Computed values

DFT-r2SCAN predicts that Ti at the coincidence interface of Cu(111) with W(110) (most stable site, one solute atom per 1.11 nm², matched at 10:8 surface cells, rotated by 5.3°, W strained by -0.3% and -2.3%) (remark: an idealized interface, with no sites tried inside the W) has a smallest Ti-Cu spacing around the Ti solute of 2.50 Å, a smallest Ti-W spacing around the Ti solute of 2.67 Å, a Bader partial charge of the Ti impurity atom of 1.32 e, a magnetic moment of the Ti solute (Hirshfeld) of 0.00 μB and a Voronoi volume of the Ti solute of 13.2 Å³.